Crystal & Symmetry & System & Functional & Result \\
\hline
intermetallic Mo$_{16}$Ni$_{31}$Ru & #42 & - & r2SCAN meta-GGA & crystallographic density D$_{x}$ 9.88 g/cm^3; formation energy ΔE$_{cp}$ relative to the most competing phases 12 meV atom⁻¹; atomisation energy per atom 5.05 eV per atom; electronic DOS g(E$_{F}$) 0.69 per eV per atom \\
LaAg(CO$_{3}$)$_{2}$ & #26 & - & r2SCAN+rVV10 & crystallographic density D$_{x}$ 5.00 g/cm^3; formation energy ΔE$_{cp}$ relative to the most competing phases 0 meV atom⁻¹; atomisation energy per atom 5.98 eV per atom \\
radium tantalum selenide RaTaSe$_{3}$ & #194 & - & r2SCAN+rVV10 & crystallographic density D$_{x}$ 7.93 g/cm^3; formation energy ΔE$_{cp}$ relative to the most competing phases -67 meV atom⁻¹; atomisation energy per atom 5.15 eV per atom; electronic DOS g(E$_{F}$) 0.27 per eV per atom \\
intermetallic SrAu$_{5}$ & #191 & - & r2SCAN+rVV10 & crystallographic density D$_{x}$ 14.19 g/cm^3; formation energy ΔE$_{cp}$ relative to the most competing phases -36 meV atom⁻¹; atomisation energy per atom 3.96 eV per atom; electronic DOS g(E$_{F}$) 0.32 per eV per atom \\
titanium tungsten cobalt germanide Ti$_{7}$WCo$_{16}$Ge$_{8}$ & #225 & - & r2SCAN meta-GGA & crystallographic density D$_{x}$ 8.62 g/cm^3; formation energy ΔE$_{cp}$ relative to the most competing phases 18 meV atom⁻¹; atomisation energy per atom 5.04 eV per atom; electronic DOS g(E$_{F}$) 0.15 per eV per atom \\
Li$_{3}$Zn$_{2}$SbO$_{6}$ & #12 & - & r2SCAN+rVV10 & crystallographic density D$_{x}$ 5.38 g/cm^3; formation energy ΔE$_{cp}$ relative to the most competing phases 6 meV atom⁻¹; atomisation energy per atom 4.27 eV per atom \\
MgGe(BO$_{3}$)$_{2}$ & #148 & - & r2SCAN+U & crystallographic density D$_{x}$ 4.10 g/cm^3; formation energy ΔE$_{cp}$ relative to the most competing phases -3 meV atom⁻¹ \\
titanium nitride Ti$_{3}$N$_{2}$ & #167 & - & r2SCAN+rVV10 & crystallographic density D$_{x}$ 5.15 g/cm^3; formation energy ΔE$_{cp}$ relative to the most competing phases 54 meV atom⁻¹; atomisation energy per atom 6.55 eV per atom; electronic DOS g(E$_{F}$) 0.39 per eV per atom \\
tantalum telluride Ta$_{5}$Te$_{2}$ & #139 & spin polarization neglected & r2SCAN+rVV10 & crystallographic density D$_{x}$ 12.99 g/cm^3; atomisation energy per atom 6.82 eV per atom; electronic DOS g(E$_{F}$) 0.539 per eV per atom \\
Hf3GaC & Cmcm & - & r2SCAN meta-GGA & crystallographic density D$_{x}$ 12.09 g/cm^3; formation energy ΔE$_{cp}$ relative to the most competing phases -32 meV atom⁻¹; atomisation energy per atom 6.68 eV per atom; electronic DOS g(E$_{F}$) 0.47 per eV per atom \\
ScBC & #194 & - & r2SCAN meta-GGA & crystallographic density D$_{x}$ 4.18 g/cm^3; formation energy ΔE$_{cp}$ relative to the most competing phases 48 meV atom⁻¹; electronic DOS g(E$_{F}$) 0.12 per eV per atom \\
SrTi(BO3)2 & R-3 & - & r2SCAN meta-GGA & crystallographic density D$_{x}$ 3.73 g/cm^3; formation energy ΔE$_{cp}$ relative to the most competing phases 8 meV atom⁻¹; atomisation energy per atom 6.64 eV per atom \\